Simulation summary

According to DFT-r2SCAN, Pd4 Si4 Sr1 [I4/m] has a ΔHf of -0.65 eV/atom.
According to DFT-r2SCAN, Ag2 Pt1 Sc1 [I4/mmm] has a shear modulus G of 43.2 GPa, an elastic modulus of 117 GPa, a Poisson ratio of 0.35, a calculated density of 11.1 g cm⁻³, a bulk modulus of elasticity of 130 GPa and a universal anisotropic index of 0.68.
At the r²SCAN+rVV10 level, CsLiSrBr4 [P21/m] shows an electron band mass of 0.38 mₑ.
At the DFT-r2SCAN level, Cu1 Ge1 Ta4 [P4/mcc] shows a 5d orbital population per Ta atom (occupied states) of 4.1, a centre of gravity of the occupied Ta 5d states with respect to the Fermi energy of -2.21 eV, a 3d orbital population per Cu atom (occupied states) of 9.5, a centre of gravity of the occupied Cu 3d states with respect to the Fermi energy of -4.01 eV, a 4s orbital population per Ge atom (occupied states) of 1.2 and a centre of gravity of the occupied Ge 4s states with respect to the Fermi energy of -10.00 eV.
At the DFT-r2SCAN level, C3 O1 S4 Y8 [R-3m] shows a real part ε1 of the complex permittivity for 633 nm light of 7.0 and an imaginary part of the dielectric function at 633 nm of 4.3.
At the DFT-r2SCAN level, BaMg5Zn2 [Immm] shows a mean atomic volume of 25.0 Å^3/atom.
At the r²SCAN+rVV10 level, Ge2 Na4 Se5 [P-1] shows a stiffness matrix element C11 of 47.9 GPa, a stiffness matrix element C12 of 14.9 GPa, a stiffness matrix element C13 of 13.9 GPa, a stiffness matrix element C22 of 51.7 GPa, a stiffness matrix element C23 of 16.4 GPa and a stiffness matrix element C33 of 56.4 GPa.
At the DFT-r2SCAN level, Ag2 Al7 Gd3 [R-3m] shows an interband contribution to ε2 at 3 eV of 18 and an interband contribution to ε2 at 5 eV of 7.2.
According to DFT-r2SCAN, MgCuGe [I4/mmm] has a dNN(Cu–Ge) of 2.50 Å and a dNN(Mg–Ge) of 2.74 Å.
According to DFT-r2SCAN, Bi1 Br1 Ca1 O2 [P2_1/m] has an effective hole mass along a direction tilted 6° from the c axis of 1.3 mₑ, a b-axis hole mass mh,b of 1.8 mₑ and a hole eff. mass (6° from bc-plane normal) of 1.8 mₑ.
According to DFT-r2SCAN, O6 Sb1 Sr2 Y1 [R-3] has an ab-plane hole mass of 3.1 mₑ and a hole effective mass along c of 3.6 mₑ.
According to DFT-r2SCAN, Sr3La2PuN6 [C2/m] has an unsigned on-site spin magnetic moment (Pu, w/ SOC) of 2.19 μB, an unsigned on-site spin magnetic moment (N, w/ SOC) of 0.10 μB and a net spin moment with SOC of 1.89 μB per formula unit.
According to DFT-r2SCAN, Co2 P1 S3 [P2_1] has a ρλ along the worst axis of 110 ×10⁻¹⁶ Ω m² and a spin polarisation of the current of 100 %.
According to DFT-r2SCAN, BaSr2RhO6 [P21/c] has a modulus of the strontium nuclear quadrupole coupling e²Qq/h of 45.4 MHz, a highest Sr NQR frequency of 6.93 MHz, an electric field gradient (EFG) Vzz at rhodium nuclei of 2.02 ×10²¹ V/m² and a rhodium electric field gradient (EFG) asymmetry parameter of 0.75.
According to DFT-r2SCAN, Hf2 Pd3 Sc1 [P4/mmm] has a wavelength at the reflectance minimum of 440 nm and a reflectivity at the dip of 19 %.
According to DFT-HSE06, K2TeS3 [P21/c] has a theoretical minimum direct band gap of 3.27 eV, a theoretical energy gap including spin-orbit interaction of 3.20 eV and a theoretical direct band gap with SOC of 3.21 eV.